Computed values

According to HSE06+D3(BJ), an Al substitutional on Sn (Al(Sn)) in ZrSnS2Se2 (space group P-3m1, no. 164) (substituted fraction x = 1/4) (remark: doubtful: it includes the strain energy of another functional's geometry) has a substitution energy of -0.5 eV.

According to DFT-r2SCAN, Co4Pt3Ni (010) (space group Immm, no. 71) (5.6 Å thick) has a work function of 4.9 eV.

At the DFT-HSE06 level, MnCo4Ni8 (100) (space group C2/m, no. 12) (7.8 Å thick) (remark: doubtful: it includes the strain energy of another functional's geometry) shows a surface energy of 1.9 J/m².

According to DFT-r2SCAN, the (110) surface of TaAu4 (space group I4/mmm) (6.2 Å film) has a mean distance to the nearest neighbour of 2.817 Å, a distance between the film's outermost nuclei of 4.219 Å and a shortest distance between two atoms of 2.746 Å.

According to DFT (LDA), Mg14MnGa (space group P-6m2) has a density of states within about 0.4 eV of the Fermi level of 0.478 states/eV per atom, a spin polarisation near the Fermi level of -25.09 % and a largest spin moment on one atom of 3.501 μB.

At the DFT-r2SCAN level, AgCuNiSn (010) (space group P21/m, no. 11) (8.6 Å thick) shows a computed band gap of 0.0 eV.

According to HSE12s, Cr substituting for Ti (15-fold site) in Ti5Si3 (space group P63/mcm) (1 in 20) has a density of states within about 0.4 eV of the Fermi level of 0.417 states/eV per atom, a spin polarisation near the Fermi level of 3.59 % and a largest spin moment on one atom of 3.537 μB.

At the DFT-PBEsol level, the neutral H vacancy (V(H)) in K2NaCrH6 (space group Fm-3m, no. 225) (30-site supercell, all Δμ = 0 relative to the elemental phases) shows a formation energy of 1.0 eV.

At the r2SCAN+D3(BJ) level, an As substitutional on Se (As(Se)) (next to 3 Zr) in ZrSn3S6Se2 (space group P3m1, no. 156) (substituted fraction x = 1/6) shows a substitution energy of 2.5 eV.

At the r2SCAN+rVV10 level, Ru2Co3 (space group Immm, no. 71) shows a density of states within about 0.2 eV of the Fermi level of 0.844 states/eV per atom, a spin polarisation near the Fermi level of -41.54 % and a largest spin moment on one atom of 1.996 μB.

At the MACE-MPA-0 (machine-learned potential) level, Sr2Ag3Au3Ga8 (space group Immm, no. 71) shows a volume of 22 Å³ per atom.

According to DFT-HSE06, HfPdSi (001) (space group Pnma, no. 62) (7.5 Å thick) has a work function of 3.9 eV.